Computed values

C diffusion along the Σ7 (321)[-111] symmetric tilt grain boundary in fcc Ir
functional: PBEsol
remark: the same calculation in r2SCAN missed its lab check
E_m(C_i) along [-111]: 0.67 eV
E_m(C_i) along [1-45]: 1.05 eV

C grain-boundary diffusion in the (11-24)[1-100] symmetric tilt GB of HCP Ru
functional: RPBE
remark: the same calculation in r2SCAN missed its lab check
E_m(C_i) along [1-100]: 1.55 eV
E_m(C_i) along [22-4-3]: 1.25 eV

C diffusion along the Cu(111)/Ta-terminated WC-type TaN(0001) coincidence interface, domain-matched at 4:3 surface unit cells, 30° twist, TaN carrying strains of -0.6% and -0.6%
functional: r2SCAN
remark: this method missed its lab check; an idealized interface; some host atoms leave their sites in the lowest form
E_m(C_i) along [-101]: 0.36 eV
E_m(C_i) along [1-21]: 0.36 eV